Relaxed structures from a DFT study of Ta on Si's site at the Si core of the basal 30° Shockley partial in SiC (P63mc)

They can include metastable forms and reference structures, such as a clean host or a free molecule. Learned potentials proposed many of the starting structures, and made any amorphous part.

The defect in the dipole's cell (C448Si447Ta, net moment 1 μB), relaxed in r2SCAN:
896
Lattice="19.1785 -20.1684 -0.681 18.2296 20.1684 0.7312 0 0 12.3107" pbc="T T T"
Si 11.869 0.266 0.045
C 24.375 -2.805 0.144
Si 20.805 -2.2 0.122
Si 26.134 -2.145 0.144
C 15.393 -0.329 0.084
C 17.273 -17.956 0.197
Si 20.837 -17.332 0.198
C 20.89 -5.354 0.232
Si 19.099 -4.729 0.222
C 19.042 -2.834 0.152
Si 15.488 -2.218 0.19
C 15.554 -15.434 0.289
C 20.889 -15.441 0.25
Si 19.115 -14.808 0.262
C 19.141 -12.913 0.291
C 24.502 -12.926 0.311
Si 15.585 -12.288 0.326
Si 20.925 -12.29 0.29
C 15.592 -10.403 0.324
C 20.931 -10.398 0.299
Si 17.368 -9.772 0.3
Si 22.712 -9.763 0.318
C 17.36 -7.879 0.28
C 22.702 -7.862 0.308
Si 15.581 -7.261 0.296
Si 20.915 -7.244 0.276
C 15.56 -5.375 0.268
C 26.259 -5.319 0.329
Si 13.78 -4.755 0.309
Si 24.453 -4.699 0.256
C 13.74 -2.862 0.274
Si 10.25 -2.317 0.336
C 13.806 -12.903 0.366
C 10.257 -10.391 0.427
C 26.287 -10.401 0.379
Si 12.037 -9.774 0.376
Si 28.071 -9.765 0.449
C 12.033 -7.892 0.355
Si 10.254 -7.285 0.417
Si 26.275 -7.22 0.376
C 10.25 -5.413 0.42
C 28.064 -7.848 0.474
Si 8.48 -4.784 0.495
Si 29.919 -4.732 0.497
C 8.488 -2.906 0.535
C 30.005 -2.874 0.487
C 31.692 -5.369 0.596
Si 8.668 0.249 0.591
C 3.225 -2.844 0.668
Si 5.002 -2.221 0.651
Si 31.776 -2.194 0.685
C 5.077 -0.327 0.749
C 31.883 -0.302 0.85
Si 3.329 0.313 0.779
Si 35.426 0.322 0.844
Si 30.141 0.33 0.943
C 3.428 2.204 0.874
Si 7.052 2.789 0.937
C 8.849 2.116 0.988
C 30.203 2.241 1.033
Si 33.742 2.846 0.968
C 7.091 4.686 0.995
Si 5.304 5.339 0.963
Si 7.112 7.862 1.037
Si 28.481 2.969 1.147
Si 10.698 5.298 1.12
Si 32.018 5.375 1.073
C 10.69 7.214 1.121
C 28.491 4.826 1.166
Si 26.71 5.42 1.241
C 26.709 7.298 1.232
Si 12.473 7.854 1.204
Si 28.488 7.904 1.173
C 12.465 9.756 1.215
Si 24.928 10.399 1.227
C 24.931 12.28 1.223
Si 12.482 12.914 1.246
C 24.994 2.255 1.314
C 12.497 4.685 1.257
C 23.181 4.754 1.32
Si 16.077 5.35 1.325
Si 21.403 5.373 1.34
C 16.053 7.246 1.282
C 21.384 7.265 1.308
Si 17.829 7.876 1.303
Si 23.154 7.897 1.283
C 17.82 9.764 1.291
C 23.151 9.776 1.265
Si 14.253 10.387 1.261
Si 19.599 10.398 1.291
C 14.261 12.285 1.282
C 19.608 12.292 1.299
Si 17.832 12.914 1.308
Si 23.161 12.908 1.269
C 17.86 14.804 1.341
C 23.178 14.791 1.301
Si 16.089 15.437 1.341
Si 21.415 15.431 1.338
Si 25.061 0.356 1.429
C 14.34 2.191 1.42
C 19.704 2.216 1.424
Si 12.524 2.787 1.352
Si 17.916 2.837 1.424
Si 23.22 2.866 1.368
C 17.865 4.726 1.356
C 16.145 17.333 1.404
Si 17.932 17.964 1.42
C 23.332 -0.297 1.517
Si 19.802 0.321 1.529
C 18.008 19.86 1.499
C 18.055 -0.321 1.57
Si 14.451 0.299 1.597
C 19.934 -17.958 1.723
Si 18.169 -17.328 1.743
C 16.389 -2.846 1.728
C 21.712 -2.823 1.685
C 26.99 -2.775 1.725
Si 18.144 -2.21 1.68
Si 23.478 -2.183 1.67
C 12.662 -0.351 1.692
C 18.217 -15.439 1.796
Si 16.448 -14.805 1.827
Si 21.793 -14.814 1.798
C 21.819 -12.916 1.827
Si 18.252 -12.29 1.834
Si 23.606 -12.293 1.848
C 18.259 -10.401 1.838
Si 20.037 -9.768 1.834
C 14.694 -7.881 1.844
C 20.028 -7.872 1.818
Si 18.245 -7.253 1.812
C 18.221 -5.365 1.775
C 23.572 -5.334 1.806
Si 16.438 -4.739 1.789
Si 21.772 -4.718 1.765
Si 12.827 -2.233 1.805
C 16.471 -12.912 1.856
Si 12.924 -12.275 1.915
C 12.928 -10.397 1.906
C 23.608 -10.397 1.864
Si 14.702 -9.771 1.866
Si 25.391 -9.76 1.908
C 25.383 -7.849 1.911
Si 12.913 -7.266 1.882
Si 23.592 -7.231 1.851
C 12.893 -5.379 1.865
Si 11.114 -4.758 1.942
Si 27.133 -4.664 1.878
C 11.067 -2.832 1.949
Si 9.365 -9.774 1.975
C 9.363 -7.899 1.961
Si 7.591 -7.276 2.021
Si 28.963 -7.205 2.031
C 7.6 -5.401 2.045
C 28.972 -5.263 2.039
Si 5.841 -4.75 2.105
Si 7.667 -2.258 2.117
Si 32.592 -4.725 2.162
C 5.879 -2.856 2.164
C 32.648 -2.826 2.236
Ta 28.988 -2.293 2.197
Si 2.354 -2.208 2.218
C 7.828 -0.366 2.195
Si 34.447 -2.201 2.271
C 2.424 -0.313 2.295
Si 0.672 0.32 2.319
Si 6.028 0.288 2.277
C 34.528 -0.305 2.373
Si 32.769 0.331 2.414
Si 27.631 0.561 2.373
C 6.127 2.176 2.444
Si 4.346 2.821 2.43
C 29.282 -0.235 2.525
C 32.848 2.221 2.503
C 4.396 4.714 2.487
Si 9.781 2.729 2.618
Si 31.094 2.862 2.574
C 9.792 4.647 2.624
C 31.126 4.752 2.619
Si 8.001 5.311 2.558
C 8.008 7.224 2.582
Si 9.793 7.851 2.65
C 27.613 2.381 2.713
Si 29.371 5.419 2.697
C 29.377 7.296 2.704
C 9.787 9.758 2.676
Si 11.568 10.397 2.744
Si 25.846 2.923 2.825
C 25.825 4.795 2.798
Si 13.395 5.33 2.797
Si 24.053 5.399 2.843
C 13.376 7.232 2.758
C 18.722 7.255 2.849
C 24.043 7.283 2.82
Si 15.156 7.865 2.809
Si 20.494 7.884 2.845
Si 25.818 7.904 2.777
C 15.147 9.757 2.806
C 20.488 9.77 2.829
C 25.816 9.777 2.758
Si 16.929 10.393 2.828
Si 22.264 10.402 2.809
C 11.567 12.309 2.771
C 16.937 12.29 2.843
C 22.271 12.29 2.811
Si 15.159 12.913 2.831
Si 20.499 12.914 2.839
C 11.607 2.137 2.894
C 22.354 2.231 2.927
Si 15.238 2.825 2.947
Si 20.575 2.848 2.949
C 15.191 4.714 2.865
C 20.526 4.736 2.891
Si 18.745 5.361 2.888
C 15.188 14.806 2.865
C 20.522 14.801 2.871
Si 18.756 15.435 2.89
C 18.803 17.33 2.949
C 26.034 -0.242 2.982
Si 22.439 0.336 3.04
C 17.036 2.207 2.972
C 15.401 -0.334 3.128
C 20.693 -0.311 3.087
Si 17.147 0.311 3.084
C 19.041 -2.834 3.234
Si 20.804 -2.198 3.206
Si 26.181 -2.116 3.247
C 17.273 -17.955 3.274
Si 20.839 -17.332 3.273
C 20.889 -15.442 3.327
Si 19.115 -14.809 3.339
C 15.561 -5.376 3.343
C 20.89 -5.354 3.313
Si 19.099 -4.729 3.302
Si 24.463 -4.69 3.345
C 13.74 -2.866 3.33
C 24.407 -2.788 3.257
Si 15.488 -2.222 3.255
Si 11.791 0.256 3.293
C 15.554 -15.433 3.367
C 13.807 -12.902 3.443
C 19.141 -12.913 3.368
C 24.5 -12.922 3.389
Si 15.585 -12.288 3.402
Si 20.925 -12.29 3.367
C 15.592 -10.403 3.399
C 20.931 -10.398 3.376
Si 17.368 -9.772 3.377
Si 22.712 -9.763 3.396
C 12.033 -7.892 3.432
C 17.36 -7.879 3.356
C 22.702 -7.863 3.387
Si 15.581 -7.261 3.373
Si 20.914 -7.244 3.355
C 26.268 -5.305 3.425
Si 13.781 -4.758 3.382
C 10.257 -10.389 3.505
C 26.288 -10.401 3.457
Si 12.037 -9.774 3.452
Si 28.071 -9.763 3.523
C 28.066 -7.846 3.548
Si 10.253 -7.287 3.485
Si 26.278 -7.213 3.461
C 10.248 -5.416 3.491
Si 8.477 -4.79 3.584
C 8.475 -2.917 3.645
Si 10.229 -2.316 3.596
C 31.691 -5.358 3.679
Si 29.923 -4.702 3.655
C 3.225 -2.844 3.739
Si 5.003 -2.221 3.72
Si 31.819 -2.177 3.818
C 5.086 -0.326 3.792
Si 3.333 0.313 3.836
Si 8.595 0.264 3.84
C 30.077 -2.837 3.854
Si 35.43 0.323 3.923
C 3.43 2.203 3.949
C 31.877 -0.283 3.954
Si 30.115 0.38 4.047
Si 7.037 2.804 4.022
Si 33.743 2.848 4.046
Si 5.301 5.344 4.042
C 8.813 2.14 4.084
C 30.213 2.259 4.131
C 7.083 4.697 4.074
Si 7.112 7.862 4.115
C 10.218 -0.506 4.158
Si 28.476 2.934 4.236
C 28.487 4.807 4.249
Si 10.7 5.299 4.194
Si 32.02 5.376 4.151
C 10.691 7.214 4.197
C 12.503 4.69 4.328
Si 26.712 5.417 4.319
C 26.71 7.296 4.309
Si 12.474 7.854 4.281
Si 28.488 7.907 4.251
C 12.466 9.756 4.291
C 23.151 9.777 4.343
Si 14.252 10.389 4.338
Si 24.928 10.4 4.304
C 24.931 12.282 4.299
Si 12.48 12.92 4.327
Si 23.161 12.909 4.345
C 24.996 2.264 4.39
Si 12.537 2.797 4.423
Si 23.221 2.867 4.445
C 17.864 4.725 4.434
C 23.181 4.755 4.398
Si 16.076 5.348 4.404
Si 21.404 5.374 4.418
C 16.053 7.245 4.36
C 21.384 7.265 4.385
Si 17.829 7.875 4.381
Si 23.154 7.897 4.361
C 17.82 9.764 4.369
Si 19.599 10.398 4.37
C 14.259 12.288 4.36
C 19.608 12.292 4.378
Si 17.833 12.914 4.387
C 17.861 14.804 4.419
C 23.178 14.792 4.374
Si 16.091 15.438 4.42
Si 21.415 15.431 4.413
Si 25.104 0.373 4.494
C 14.356 2.192 4.492
C 19.701 2.216 4.503
Si 17.913 2.836 4.502
C 16.146 17.334 4.485
Si 17.933 17.964 4.499
C 23.355 -0.286 4.583
Si 19.792 0.321 4.609
C 18.01 19.86 4.579
C 12.846 -0.366 4.748
C 18.037 -0.319 4.651
Si 14.535 0.298 4.659
C 19.937 -17.959 4.8
Si 18.171 -17.329 4.821
Si 21.776 -4.716 4.844
C 16.378 -2.842 4.807
C 21.719 -2.82 4.765
Si 18.137 -2.208 4.759
Si 23.485 -2.171 4.756
C 18.217 -15.439 4.874
Si 16.448 -14.805 4.906
Si 21.79 -14.811 4.876
C 16.471 -12.911 4.934
C 21.817 -12.913 4.905
Si 18.252 -12.29 4.912
Si 23.606 -12.293 4.926
C 18.258 -10.402 4.915
C 23.609 -10.396 4.942
Si 14.707 -9.777 4.944
Si 20.037 -9.768 4.912
C 14.705 -7.893 4.922
C 20.026 -7.872 4.896
Si 18.243 -7.253 4.89
Si 23.593 -7.231 4.929
C 12.927 -5.418 4.942
C 18.218 -5.364 4.853
C 23.574 -5.336 4.884
Si 16.433 -4.737 4.867
C 27.219 -2.724 4.857
Si 12.872 -2.26 4.879
Si 12.925 -12.274 4.993
C 12.929 -10.396 4.984
Si 25.392 -9.76 4.986
C 9.366 -7.891 5.04
C 25.384 -7.848 4.99
Si 12.93 -7.286 4.959
Si 11.154 -4.837 5.016
Si 27.194 -4.655 4.959
C 11.167 -3.008 5.019
Si 9.367 -9.771 5.053
Si 7.59 -7.278 5.101
Si 28.966 -7.226 5.11
C 7.592 -5.405 5.125
C 28.975 -5.325 5.13
Si 5.832 -4.756 5.183
Si 32.601 -4.72 5.245
C 5.846 -2.869 5.243
Si 7.604 -2.25 5.198
C 32.689 -2.826 5.338
Si 2.361 -2.208 5.295
Si 29.059 -2.14 5.268
C 7.616 -0.357 5.295
Si 34.465 -2.199 5.362
C 2.443 -0.312 5.372
Si 0.681 0.318 5.397
Si 5.931 0.304 5.368
C 29.177 -0.257 5.549
C 34.541 -0.303 5.452
Si 32.788 0.338 5.488
C 6.103 2.19 5.524
Si 4.335 2.833 5.51
C 32.855 2.226 5.585
C 4.389 4.722 5.565
Si 8.003 5.312 5.634
Si 9.8 2.741 5.685
Si 31.103 2.874 5.656
C 9.797 4.654 5.7
C 31.13 4.759 5.7
C 8.009 7.223 5.659
Si 9.793 7.851 5.727
C 27.593 2.374 5.784
Si 29.373 5.423 5.768
C 13.374 7.23 5.837
C 29.378 7.299 5.779
C 9.787 9.758 5.752
C 25.817 9.78 5.836
Si 11.571 10.394 5.821
C 11.571 12.301 5.849
C 10.245 -0.515 5.898
Si 25.837 2.929 5.9
C 15.189 4.714 5.946
C 25.822 4.798 5.878
Si 13.393 5.327 5.878
Si 24.051 5.401 5.921
C 18.722 7.255 5.926
C 24.043 7.285 5.897
Si 15.155 7.865 5.887
Si 20.495 7.884 5.922
Si 25.818 7.905 5.854
C 15.146 9.758 5.883
C 20.488 9.77 5.907
Si 16.928 10.393 5.906
Si 22.265 10.403 5.887
C 16.937 12.289 5.92
C 22.272 12.292 5.888
Si 15.159 12.914 5.909
Si 20.5 12.915 5.917
C 15.192 14.805 5.944
C 20.524 14.802 5.949
C 25.95 -0.282 6.037
C 11.638 2.155 5.954
C 22.357 2.231 6.004
Si 15.234 2.824 6.028
Si 20.576 2.848 6.026
C 20.527 4.736 5.968
Si 18.746 5.361 5.965
Si 18.757 15.436 5.968
C 18.807 17.331 6.028
Si 22.451 0.337 6.109
Si 27.593 0.555 6.149
C 17.033 2.207 6.054
C 15.392 -0.329 6.239
C 20.701 -0.31 6.16
Si 11.868 0.266 6.2
Si 17.142 0.312 6.182
C 19.043 -2.833 6.309
C 24.432 -2.799 6.322
Si 15.487 -2.218 6.345
Si 20.807 -2.198 6.282
Si 26.213 -2.133 6.326
C 17.275 -17.955 6.354
Si 20.838 -17.332 6.353
C 15.555 -15.432 6.447
C 20.889 -15.441 6.405
Si 19.115 -14.808 6.417
C 19.141 -12.913 6.446
Si 20.925 -12.29 6.445
C 17.36 -7.879 6.435
Si 20.914 -7.245 6.432
C 15.559 -5.375 6.423
C 20.89 -5.354 6.389
Si 19.099 -4.729 6.379
Si 24.471 -4.696 6.419
C 13.739 -2.862 6.429
C 13.807 -12.901 6.523
C 24.502 -12.926 6.467
Si 15.585 -12.287 6.482
C 15.592 -10.403 6.48
C 20.931 -10.398 6.454
C 26.287 -10.404 6.534
Si 12.037 -9.774 6.531
Si 17.368 -9.772 6.455
Si 22.712 -9.763 6.473
C 12.033 -7.892 6.51
C 22.702 -7.862 6.464
Si 15.581 -7.261 6.451
Si 26.283 -7.21 6.537
C 26.281 -5.296 6.496
Si 13.78 -4.755 6.464
Si 10.25 -2.317 6.491
C 10.258 -10.39 6.583
Si 28.07 -9.768 6.602
C 28.065 -7.857 6.627
Si 10.254 -7.285 6.572
C 10.25 -5.413 6.576
Si 8.48 -4.784 6.65
Si 29.901 -4.697 6.702
C 8.488 -2.906 6.69
Si 8.668 0.249 6.746
C 31.68 -5.348 6.754
C 3.226 -2.844 6.823
C 29.955 -2.801 6.794
Si 5.002 -2.221 6.806
Si 31.773 -2.189 6.863
C 5.077 -0.326 6.904
Si 3.329 0.313 6.934
C 31.89 -0.294 7.007
Si 35.43 0.323 7.002
C 3.428 2.204 7.03
Si 30.152 0.349 7.089
C 8.848 2.116 7.143
Si 7.051 2.788 7.092
Si 33.745 2.848 7.127
C 7.091 4.686 7.15
Si 5.304 5.339 7.119
C 30.207 2.246 7.194
Si 32.02 5.378 7.232
Si 7.112 7.861 7.192
Si 28.482 2.972 7.304
C 28.492 4.828 7.322
Si 10.698 5.298 7.275
C 10.69 7.213 7.276
Si 28.488 7.905 7.329
C 12.497 4.685 7.412
Si 26.711 5.421 7.396
C 16.053 7.246 7.437
C 26.709 7.298 7.387
Si 12.473 7.854 7.359
Si 23.155 7.897 7.439
C 12.466 9.754 7.369
C 17.82 9.765 7.447
C 23.151 9.776 7.421
Si 14.251 10.39 7.416
Si 19.599 10.398 7.447
Si 24.928 10.399 7.383
C 14.256 12.291 7.437
C 24.931 12.28 7.378
Si 12.476 12.924 7.403
Si 23.161 12.908 7.425
C 24.997 2.252 7.469
Si 12.524 2.787 7.507
Si 23.222 2.865 7.524
C 17.865 4.727 7.511
C 23.182 4.753 7.476
Si 16.077 5.35 7.481
Si 21.404 5.373 7.496
C 21.385 7.265 7.463
Si 17.829 7.876 7.458
C 19.608 12.292 7.455
Si 17.833 12.914 7.464
C 17.862 14.804 7.497
C 23.178 14.791 7.456
Si 16.093 15.438 7.499
Si 21.415 15.431 7.493
Si 25.071 0.352 7.585
C 14.34 2.191 7.575
C 19.703 2.217 7.58
Si 17.916 2.838 7.579
C 16.156 17.333 7.571
Si 17.938 17.964 7.581
C 18.054 -0.321 7.725
C 23.338 -0.297 7.672
Si 19.801 0.322 7.684
C 18.011 19.86 7.657
C 21.724 -2.822 7.839
Si 18.142 -2.209 7.835
Si 23.497 -2.182 7.829
C 12.661 -0.351 7.847
Si 14.45 0.299 7.753
C 19.935 -17.958 7.879
Si 18.171 -17.327 7.9
C 18.22 -5.365 7.929
Si 16.437 -4.739 7.944
Si 21.777 -4.718 7.92
C 16.387 -2.846 7.883
C 18.218 -15.438 7.952
Si 16.448 -14.804 7.984
Si 21.793 -14.815 7.953
C 16.472 -12.912 8.012
C 21.819 -12.916 7.982
Si 18.252 -12.29 7.99
Si 23.606 -12.294 8.003
C 18.259 -10.402 7.993
C 23.609 -10.397 8.019
Si 14.702 -9.771 8.021
Si 20.037 -9.768 7.989
C 14.694 -7.881 8
C 20.027 -7.873 7.973
Si 12.913 -7.266 8.037
Si 18.244 -7.253 7.967
Si 23.594 -7.231 8.006
C 12.893 -5.379 8.02
C 23.577 -5.335 7.96
Si 27.19 -4.655 8.044
C 27.207 -2.72 7.95
Si 12.826 -2.233 7.96
Si 12.924 -12.274 8.072
C 12.927 -10.397 8.062
Si 9.365 -9.774 8.13
Si 25.392 -9.761 8.062
C 9.363 -7.899 8.117
C 25.385 -7.849 8.064
Si 11.113 -4.758 8.098
C 11.066 -2.832 8.105
Si 7.591 -7.276 8.177
Si 28.964 -7.226 8.184
C 7.6 -5.401 8.2
C 28.974 -5.321 8.2
Si 5.841 -4.75 8.261
Si 32.589 -4.721 8.319
C 5.879 -2.856 8.319
Si 7.667 -2.258 8.272
Si 29.054 -2.156 8.307
C 7.829 -0.366 8.35
C 32.646 -2.825 8.397
Si 2.357 -2.208 8.374
Si 34.445 -2.201 8.431
Si 6.028 0.288 8.433
C 2.426 -0.313 8.451
C 34.529 -0.305 8.53
Si 0.674 0.32 8.476
Si 27.633 0.55 8.509
C 29.272 -0.29 8.628
Si 32.769 0.33 8.571
C 6.127 2.176 8.6
Si 4.346 2.821 8.585
C 4.396 4.714 8.642
C 32.849 2.22 8.661
Si 31.095 2.862 8.733
Si 8.001 5.31 8.713
C 8.008 7.222 8.737
Si 9.781 2.728 8.773
C 9.792 4.647 8.779
C 31.127 4.751 8.777
Si 9.793 7.85 8.805
C 9.788 9.755 8.83
C 27.619 2.369 8.865
Si 29.371 5.418 8.854
C 13.376 7.232 8.913
C 29.377 7.295 8.86
Si 25.818 7.903 8.932
C 25.816 9.777 8.914
Si 11.57 10.393 8.898
C 11.57 12.301 8.925
C 11.607 2.137 9.05
Si 25.85 2.919 8.979
C 15.191 4.714 9.021
C 20.527 4.736 9.046
C 25.827 4.792 8.953
Si 13.395 5.33 8.953
Si 18.745 5.361 9.043
Si 24.054 5.397 8.999
C 18.722 7.255 9.004
C 24.044 7.282 8.975
Si 15.155 7.866 8.964
Si 20.495 7.884 9
C 15.146 9.759 8.961
C 20.488 9.77 8.984
Si 16.928 10.394 8.983
Si 22.264 10.402 8.964
C 16.936 12.291 8.998
C 22.271 12.29 8.966
Si 15.157 12.915 8.986
Si 20.5 12.914 8.995
C 15.185 14.808 9.02
C 20.523 14.801 9.027
Si 18.758 15.436 9.046
C 26.047 -0.248 9.138
C 17.036 2.207 9.127
C 22.353 2.23 9.081
Si 15.238 2.825 9.103
Si 20.574 2.848 9.104
C 18.809 17.329 9.107
C 20.693 -0.311 9.24
Si 17.146 0.311 9.239
Si 22.44 0.336 9.193
C 15.401 -0.334 9.283
C 17.274 -17.956 9.43
Si 20.839 -17.332 9.429
C 19.04 -2.834 9.385
C 24.437 -2.789 9.399
Si 15.488 -2.222 9.41
Si 20.802 -2.199 9.355
Si 26.227 -2.121 9.413
Si 11.791 0.256 9.449
C 15.555 -15.434 9.523
C 20.89 -15.442 9.483
Si 19.115 -14.809 9.495
C 19.141 -12.913 9.524
C 24.499 -12.924 9.544
Si 20.925 -12.29 9.523
C 20.93 -10.399 9.531
Si 17.368 -9.772 9.532
C 17.36 -7.88 9.512
C 22.701 -7.865 9.54
Si 15.581 -7.261 9.528
Si 20.914 -7.246 9.509
C 15.56 -5.376 9.498
C 20.888 -5.355 9.465
Si 13.781 -4.758 9.537
Si 19.098 -4.729 9.455
Si 24.472 -4.692 9.495
C 13.74 -2.867 9.486
C 13.807 -12.903 9.599
Si 15.586 -12.288 9.558
C 15.592 -10.404 9.554
C 26.286 -10.406 9.611
Si 12.037 -9.774 9.607
Si 22.712 -9.765 9.55
C 12.033 -7.892 9.588
Si 10.253 -7.287 9.64
Si 26.281 -7.215 9.612
C 10.248 -5.416 9.646
C 26.276 -5.303 9.572
C 10.257 -10.39 9.661
Si 28.069 -9.771 9.678
C 28.063 -7.862 9.701
Si 8.478 -4.79 9.739
C 31.676 -5.351 9.831
Si 29.893 -4.704 9.772
C 8.475 -2.917 9.801
C 29.936 -2.808 9.837
Si 10.229 -2.316 9.752
C 3.227 -2.844 9.895
Si 5.004 -2.221 9.876
Si 31.754 -2.191 9.939
C 5.086 -0.326 9.948
Si 3.333 0.313 9.991
Si 8.595 0.264 9.996
C 31.862 -0.296 10.101
Si 35.429 0.322 10.078
C 3.431 2.203 10.105
Si 30.103 0.349 10.18
C 8.813 2.14 10.24
Si 7.037 2.804 10.178
Si 33.743 2.846 10.202
C 7.083 4.696 10.229
Si 5.3 5.343 10.197
C 10.218 -0.506 10.314
C 30.205 2.238 10.276
Si 10.7 5.298 10.35
Si 32.02 5.375 10.308
Si 7.111 7.859 10.269
Si 28.473 2.924 10.391
C 28.486 4.801 10.404
C 10.691 7.213 10.353
Si 12.474 7.853 10.436
Si 28.488 7.906 10.407
C 12.466 9.753 10.447
C 24.995 2.263 10.542
C 12.503 4.689 10.483
Si 26.713 5.414 10.475
C 16.052 7.245 10.515
C 21.384 7.265 10.541
C 26.71 7.294 10.465
Si 17.829 7.875 10.536
Si 23.155 7.897 10.516
C 17.82 9.764 10.524
C 23.151 9.776 10.498
Si 14.25 10.389 10.493
Si 19.599 10.398 10.525
Si 24.928 10.4 10.46
C 14.256 12.291 10.515
C 19.608 12.291 10.533
C 24.931 12.281 10.455
Si 12.474 12.922 10.48
Si 17.833 12.914 10.542
Si 23.162 12.909 10.5
C 23.178 14.792 10.529
Si 25.104 0.373 10.644
C 14.356 2.192 10.647
Si 12.537 2.797 10.579
Si 23.221 2.867 10.598
C 17.863 4.725 10.589
C 23.181 4.754 10.553
Si 16.076 5.348 10.559
Si 21.404 5.373 10.573
C 17.861 14.804 10.574
Si 16.091 15.437 10.574
Si 21.416 15.431 10.569
C 16.149 17.333 10.638
C 23.353 -0.289 10.731
C 19.701 2.216 10.658
Si 17.913 2.836 10.657
Si 17.934 17.964 10.654
C 18.01 19.86 10.734
C 18.037 -0.32 10.805
Si 14.535 0.298 10.815
Si 19.792 0.32 10.763
C 21.711 -2.822 10.907
Si 18.136 -2.209 10.913
Si 23.476 -2.176 10.891
C 12.847 -0.366 10.904
C 19.937 -17.959 10.956
Si 18.171 -17.329 10.977
C 18.218 -15.439 11.029
Si 21.79 -14.811 11.032
Si 18.243 -7.253 11.045
C 18.218 -5.364 11.007
C 23.57 -5.341 11.03
Si 16.433 -4.737 11.022
Si 21.773 -4.718 10.993
C 16.378 -2.842 10.962
C 27.182 -2.736 11.028
Si 12.872 -2.26 11.034
Si 16.448 -14.805 11.061
C 16.471 -12.912 11.089
C 21.817 -12.914 11.06
Si 12.925 -12.274 11.148
Si 18.252 -12.29 11.068
Si 23.605 -12.294 11.081
C 12.928 -10.396 11.139
C 18.258 -10.402 11.071
C 23.608 -10.398 11.097
Si 14.707 -9.777 11.099
Si 20.037 -9.768 11.067
Si 25.391 -9.763 11.139
C 14.705 -7.894 11.077
C 20.027 -7.872 11.051
C 25.382 -7.854 11.139
Si 12.93 -7.286 11.115
Si 23.592 -7.234 11.08
C 12.927 -5.418 11.098
Si 27.179 -4.665 11.12
Si 9.366 -9.771 11.208
C 9.366 -7.891 11.195
Si 11.154 -4.837 11.172
C 11.167 -3.008 11.174
Si 7.59 -7.278 11.256
Si 28.961 -7.234 11.256
C 7.592 -5.405 11.28
C 28.965 -5.339 11.265
Si 5.832 -4.756 11.339
Si 32.595 -4.727 11.392
C 5.847 -2.869 11.399
Si 7.604 -2.25 11.354
Si 29.018 -2.155 11.354
C 32.662 -2.832 11.459
Si 2.361 -2.208 11.451
Si 34.45 -2.202 11.501
C 7.617 -0.357 11.45
C 2.443 -0.313 11.527
Si 5.931 0.304 11.524
C 34.532 -0.306 11.603
Si 0.68 0.318 11.552
Si 32.776 0.33 11.637
C 29.161 -0.275 11.695
C 6.103 2.19 11.68
C 32.85 2.22 11.736
Si 4.335 2.833 11.666
C 4.389 4.721 11.721
Si 9.8 2.741 11.841
Si 31.097 2.862 11.806
Si 8.003 5.311 11.79
C 8.008 7.223 11.815
C 27.589 2.365 11.94
C 9.797 4.654 11.856
C 31.128 4.751 11.851
Si 29.373 5.42 11.922
C 29.378 7.296 11.934
Si 9.793 7.85 11.883
C 9.787 9.757 11.909
C 25.822 4.797 12.032
Si 13.393 5.327 12.034
C 13.374 7.23 11.993
Si 15.155 7.865 12.042
Si 25.818 7.904 12.009
C 15.146 9.757 12.038
C 25.817 9.779 11.991
Si 11.57 10.392 11.976
Si 22.264 10.403 12.042
C 11.57 12.298 12.003
C 22.272 12.292 12.043
C 10.245 -0.515 12.054
C 11.638 2.155 12.109
Si 25.836 2.927 12.054
C 15.189 4.713 12.101
C 20.527 4.736 12.123
Si 18.746 5.361 12.12
Si 24.051 5.4 12.076
C 18.722 7.255 12.081
C 24.043 7.284 12.053
Si 20.495 7.884 12.078
C 20.488 9.77 12.062
Si 16.928 10.393 12.061
C 16.937 12.289 12.075
Si 15.159 12.912 12.064
Si 20.5 12.915 12.072
C 15.189 14.804 12.096
C 20.524 14.802 12.104
Si 18.757 15.436 12.123
C 25.934 -0.28 12.193
C 17.034 2.207 12.209
C 22.357 2.23 12.158
Si 15.235 2.824 12.183
Si 20.576 2.847 12.181
C 18.807 17.331 12.182
C 20.7 -0.311 12.313
Si 17.142 0.312 12.337
Si 22.45 0.335 12.26
Si 27.586 0.545 12.313
